First-principles data

crystal & case & functional & remark & result \\
\hline
interstitial O near the interface of amorphous HfO2 on monolayer MoS2 & 0.1 Å into the monolayer MoS2 from interface 1, bonded to 1 S at charge 0, bonded to 1 H + 1 Hf at charge -2 & TASK & one site in one model; the defect moves or rebonds away from this site; the same calculation in HSE06 missed its lab check & spacing of the (q/q−1) and (q+1/q) charge transition levels, U_eff = ε(q/q−1) − ε(q+1/q), at q = -1 -0.99 eV \\
O interstitial near the SiO$_{2}$/4H-SiC(1$\bar{1}$00) interface & distance to interface 2 = 0.1 Å, in a-SiO$_{2}$, CN(Si) = 3 at q = +2, CN(Si) = 2 at q = -2 & TASK & one site in one model; includes a wider rearrangement of the stack; the defect moves or rebonds away from this site; its depth differs with its charge; the same calculation in HSE06 missed its lab check & spacing of the (q/q−1) and (q+1/q) charge transition levels, U_eff = ε(q/q−1) − ε(q+1/q), at q = +1 0.82 eV \\
P_In near the interface of Al$_{2}$O$_{3}$ on InP(001) with In termination & 8.6 Å into the InP from interface 2, the lower cation-terminated (001) face of InP against Al2O3, at a site bonded to 4 P & TASK & one site in one model; the same calculation in HSE06 missed its lab check & spacing of the (q/q−1) and (q+1/q) charge transition levels, U_eff = ε(q/q−1) − ε(q+1/q), at q = 0 0.94 eV \\
interstitial O atom near the interface of a HfO$_{2}$ layer on Si(001) & 0.5 Å into the amorphous HfO2 from interface 1, the upper (001) face of Si against HfO2, bonded to 1 Hf + 2 Si at charge 0, bonded to 1 Hf + 1 Si at charge -2 & HSE06 & one site in one model; includes a wider rearrangement of the stack; its rebonding leaves an atom further out short of a bond; the defect moves or rebonds away from this site; not converged with the cell's size; this method missed its lab check & spacing of the (q/q−1) and (q+1/q) charge transition levels, U_eff = ε(q/q−1) − ε(q+1/q), at q = -1 -4.44 eV \\